First-principles data

## parallel bilayer InSe with AbbA BccB stacking, sites labeled bottom to top, uppercase for anions, carriers induced equally by top and bottom gates, Fermi-Dirac occupations at 300 K, frozen geometry
DFT (LDA) results
remark: not checked against measurements; rough if the carriers fill a light pocket
E_F relative to the VBM (p_s = 3×10¹³ cm⁻²): 22 meV
E_F relative to the VBM (p_s = 1×10¹³ cm⁻²): 55 meV
E_F relative to the VBM (p_s = 0.3×10¹³ cm⁻²): 88 meV
E_F − E_CBM at an electron doping of 0.3×10¹³ cm⁻²: 64 meV
E_F − E_CBM at an electron doping of 1×10¹³ cm⁻²: 145 meV
E_F − E_CBM at an electron doping of 3×10¹³ cm⁻²: 406 meV

## polar AbA BcB configuration of parallel bilayer MoS₂, sites labeled bottom to top, uppercase for anions, carriers induced equally by top and bottom gates, Fermi-Dirac occupations at 300 K, frozen geometry
rev-vdW-DF2 with spin-orbit coupling results
remark: not checked against measurements; rough if the carriers fill a light pocket
E_F relative to the VBM (p_s = 3×10¹³ cm⁻²): -65 meV
E_F relative to the VBM (p_s = 1×10¹³ cm⁻²): -7 meV
E_F relative to the VBM (p_s = 0.3×10¹³ cm⁻²): 33 meV
E_F − E_CBM at an electron doping of 0.3×10¹³ cm⁻²: -65 meV
E_F − E_CBM at an electron doping of 1×10¹³ cm⁻²: -31 meV
E_F − E_CBM at an electron doping of 3×10¹³ cm⁻²: 4 meV